{"formula": "Ga2O3 with an amorphous structure", "case": "O atom (bonded to 3 Ga; 2.63 Å from the defect) at an O vacancy with one H 3.0 Å away (charge -1; as H on metal; the missing O was bonded to 3 Ga; the metals nearest to the vacant site are Ga at 1.0 Å, Ga at 1.8 Å, Ga at 2.5 Å, Ga at 3.0 Å and Ga at 3.2 Å)", "xc": "LAK on r²SCAN geometries", "remark": "such values missed their lab check; a learned potential made the glass; metals trap two of the electrons; includes a lasting rearrangement of the glass", "quadrupole coupling C_Q of ¹⁷O [MHz]": 5.57}
{"formula": "the reaction Hf(CH3O)(MeCp)2(NH)* → Hf(CH3O)(MeCp)2N* + H* on Hf/N-terminated HfN(100)", "xc": "rev-vdW-DF2", "remark": "this method missed its lab check", "activation barrier from the adsorbed reactant [eV]": 1.44}
{"formula": "elementary step AlH(CH3)2* → Al(CH3)2* + H* on the Al/Ni-terminated NiAl(110) surface precovered by 1.2 iPr-amd nm⁻²", "case": "1.64 nm² cell, iPr-amd: N,N'-diisopropylacetamidinate", "xc": "harmonic transition-state theory on r²SCAN+rVV10//rev-vdW-DF2", "remark": "the same calculation in rev-vdW-DF2 missed its lab check on clean surfaces' barriers", "log10 of the forward rate constant in s⁻¹ (200 °C)": 12.8, "log10 of the forward rate constant in s⁻¹ (300 °C)": 12.9, "log10 of the forward rate constant in s⁻¹ (400 °C)": 12.9, "log10 of the backward rate constant in s⁻¹ (300 °C, per site at unit coverages)": 10.7, "log10 of the reaction probability per collision from the gas (300 °C, if the layer doesn't block it)": 0.0}
{"formula": "single Pt adatom at a close-packed step of W(110)", "xc": "transition-state theory on PBEsol with r²SCAN+rVV10's prefactor", "remark": "the same calculation in r2SCAN+rVV10 missed its lab check on barriers", "rate per path of hopping along the step's foot (25 °C) [s⁻¹]": 14000, "rate per path of hopping along the step's foot (100 °C) [s⁻¹]": 580000, "rate per path of hopping along the step's foot (250 °C) [s⁻¹]": 4.2e+07, "rate per path of hopping along the step's foot (400 °C) [s⁻¹]": 4.5e+08}
{"formula": "first reaction intermediate for NH2O⁻(aq) cleaving the Si-Si bond of Si(SiH3)2F-SiH3 (a silicon cluster model)", "case": "3 further explicit waters, etchant at 1 mol/L, associative path; at this point: adduct", "xc": "B3LYP-D4/C-PCM", "Si-Si distance (bond to the leaving group) [Å]": 2.333, "Si-O distance (new bond) [Å]": 1.732, "angle between the new bond and the bond to the leaving group [degrees]": 101}
{"formula": "water attack on B(OH)2–OSi(OH)3 with B–O bond rupture in the aqueous phase (molecular model of borosilicate glass)", "case": "microsolvated with 1 extra H2O, in neat H2O, associative (via adduct)", "xc": "DLPNO-CCSD(T)/CBS//B3LYP-D4 plus ωB97M-V/SMD solvation", "remark": "this method missed its lab check", "Gibbs energy barrier at 25 °C (largest rise from the reactants or any minimum reached first) [kJ/mol]": 91.8, "log10 of the Eyring rate per bond in s⁻¹ (25 °C, in pure water)": -3.3}
{"formula": "cubic aluminum antimonide", "sg": "F-43m", "case": "Si_Sb at the Al core of the 30° Shockley partial dislocation, Burgers vector 1/6⟨112⟩, line along ⟨110⟩, glide plane (111), core structure: glide set, with its core atoms paired along the line, one defect per 17.5 Å of line", "xc": "r²SCAN", "distance from Si to its nearest atom (at the core, charge -1) [Å]": 2.42, "Löwdin charge of Si (at the core, charge -1) [e]": -0.38, "distance of its best site from the core's centre (charge -1) [Å]": 6.7, "excess Voronoi volume of its best site in the clean core (charge -1) [%]": -2.4}
{"formula": "SiBr3N(CH3)2* dissociation into SiBr2N(CH3)2* + Br* on ScSi(010) (Sc/Si termination, c < a < b setting)", "xc": "harmonic transition-state theory on RPBE//rev-vdW-DF2", "remark": "it probably has a faster way to split; no saddle, as the path falls straight to the products; a reactant or product has no intact minimum; further bonds break past the saddle", "log10 of the backward rate constant in s⁻¹ (300 °C, per site at unit coverages)": -8.1}
{"formula": "wurtzite GaN", "sg": "P63mc", "case": "B on Ga's site next to Zn on Ga's site, in its lowest form at each charge", "xc": "DD-r²SCAN", "remark": "not checked against measurements", "lowest principal value of the elastic dipole (positive if it expands the crystal) (charge -1, Fermi level at the valence band top) [eV]": -16.4, "middle principal value of the elastic dipole (positive if it expands the crystal) (charge -1, Fermi level at the valence band top) [eV]": -14.3, "highest principal value of the elastic dipole (positive if it expands the crystal) (charge -1, Fermi level at the valence band top) [eV]": -12.7}
{"formula": "quartz-type germanium dioxide", "case": "Hf_i migration, path: the lowest for long-range travel along one line, charge +4", "xc": "r²SCAN", "remark": "a rival form or path lies close; not checked against measurements", "migration volume (positive if pressure raises the barrier) [Å³]": 6.2, "slope of the migration barrier with tensile biaxial strain in the (001) plane [meV/%]": -64, "slope of the migration barrier with tensile strain under uniaxial stress along [100] (minimum over orientations) [meV/%]": -66, "slope of the migration barrier with tensile strain under uniaxial stress along [100] (maximum over orientations) [meV/%]": 19}
{"formula": "magnesium oxide", "case": "(N_O–Li_Mg) defect complex, charge +3, spin 1/2, about Cs symmetry, nucleus: Mg with 6 O at 1.97 to 2.15 Å and 1 N at 2.46 Å, 2.46 Å from the atom with the most spin", "xc": "DD-PBE0 on HSE06 geometries", "remark": "the isotropic part lacks core polarization", "isotropic ²⁵Mg hyperfine coupling a [MHz]": -1.71, "axial ²⁵Mg hyperfine coupling b (A∥ = a + 2b) [MHz]": -0.37}
{"formula": "the first transition state in the aqueous cleavage of the Si-Ge bond of Si(GeH3)(OH)2-GeH3 (a cluster model of SiGe) by OH⁻", "case": "1 further explicit water, etchant at 1 mol/L, associative path; at this point: Si-O forms and 2 H transfers", "xc": "B3LYP-D4/C-PCM", "Si-Ge distance (bond to the leaving group) [Å]": 2.392, "magnitude of the imaginary frequency [cm-1]": 103, "Si-O distance (forming bond) [Å]": 2.563, "angle between the forming bond and the bond to the leaving group [degrees]": 78}
{"formula": "bare Ir(111)", "case": "C atom (in C7H9; bonded to H and 2 C, and to Ir of the surface; C-C 1.44 to 1.48 Å, C-surface Ir 2.19 Å; one of 3 alike) of the adsorbed product of the step Ru(EtCp)2 → Ru(EtCp)* + EtCp*, coverage 0.98 per nm²", "xc": "r²SCAN ΔSCF on r²SCAN+rVV10 geometries", "remark": "not checked against measurements; the product may have lower forms", "core-level C 1s binding-energy shift (relative to C bonded to H, 2 C and Ru in gaseous Ru(EtCp)2, the lower in binding energy of 2 such, after adding the adsorbate-free surface's work function) [eV]": 0.01, "initial-state part of the C 1s shift (relative to C bonded to H, 2 C and Ru in gaseous Ru(EtCp)2, the lower in binding energy of 2 such, after adding the adsorbate-free surface's work function) [eV]": 2.30, "final-state (screening) part of the C 1s shift (relative to C bonded to H, 2 C and Ru in gaseous Ru(EtCp)2, the lower in binding energy of 2 such, after adding the adsorbate-free surface's work function) [eV]": -2.29}
{"formula": "MgZnO2 (Pmc21) with In on 6.25% of the Mg sites (1.3×10²¹ cm⁻³)", "case": "ordered alloy, periodic array of neutral dopants, at the undoped r2SCAN lattice, no spin-orbit coupling", "xc": "HSE06 on r²SCAN geometries", "remark": "this method missed its lab check", "theoretical change in the band gap on doping (between the host-like band edges) [eV]": -0.395}
{"formula": "bixbyite indium oxide", "sg": "Ia-3", "case": "(O_i–Hf_In) defect complex, most stable configuration of each charge state", "xc": "HSE06", "remark": "not checked against measurements", "lowest principal value of the elastic dipole (positive if it expands the crystal) (charge -1, Fermi level at the valence band top) [eV]": 3.3, "middle principal value of the elastic dipole (positive if it expands the crystal) (charge -1, Fermi level at the valence band top) [eV]": 8.4, "highest principal value of the elastic dipole (positive if it expands the crystal) (charge -1, Fermi level at the valence band top) [eV]": 9.3}
{"formula": "Si–O bond cleavage in Si(OH)F2-OSi(OH)3 (SiO2 cluster model) by two HF molecules in aqueous solution", "case": "extra explicit H2O: 3, etchant: 1 mol/L, preassociated, mechanism: associative", "xc": "ωB97M-V/SMD//B3LYP-D4", "remark": "this method missed its lab check", "electronic energy of the third intermediate relative to the separated reactants (adduct) [kJ/mol]": -93.4, "electronic energy of the fourth transition state relative to the separated reactants (H transfer) [kJ/mol]": -88.5, "electronic energy of the fourth intermediate relative to the separated reactants (adduct) [kJ/mol]": -97.7, "electronic energy of the fifth transition state relative to the separated reactants (Si-O breaks) [kJ/mol]": -71.0, "electronic energy of the product complex relative to the separated reactants [kJ/mol]": -82.1}